First-principles data

Task: estimate the r2SCAN+rVV10 result for V_O at the 180° (010) domain wall in orthorhombic Pca2_1 HfO2 (with the tetragonal pattern reversed and the polar layers in register, which is locally Pbca, charge +1, defect at (0.25, 0.25, 0.25) of the non-polar parent's cell, 4-fold O site, one defect per 53 Å² of wall, wall moving with oxygen crossing the cation plane) (remark: not checked against measurements; uncorrected for its images' field, which can attract the wall).
Answer: energy barrier for the domain wall to step through the defect in the easier direction 1.025 eV, Ea for the wall step through the defect, harder direction 1.063 eV, highest overall energy barrier for domain-wall motion past the defect in the easier direction 1.086 eV and overall activation energy for the domain wall to cross the defect, harder direction 1.087 eV

Task: estimate the r2SCAN result for a Zn atom (bonded to 5 O; 3.63 Å from the defect) at an O vacancy (charge +2; the missing O was bonded to 1 In, 1 Ga and 2 Zn; nearest metals Zn at 2.1 Å, Zn at 2.1 Å, In at 2.4 Å, Ga at 2.6 Å and In at 3.0 Å) in amorphous oxide with a metal composition of In:Ga:Zn = 2:1:3 (remark: such values missed their lab check; a learned potential made the glass).
Answer: electric quadrupole interaction constant C_Q(⁶⁷Zn) 14.1 MHz and EFG tensor asymmetry 0.20